First-principles data

monoclinic HfO2, Mg_Hf center, net magnetization 1 μB (q = -1), 0 μB (q = -2); DD-r2SCAN (remark: one charge is never the lowest (negative U); from an extrapolated curve; such values missed their lab check); Franck–Condon shift d_FC in charge state -1, from the geometry of charge state -2 1.31 eV; S_HR in charge state -1, from the geometry of charge state -2 38